Simulation summary

r2SCAN meta-GGA gives a sheet of SnSSe an IP of 6.50 eV.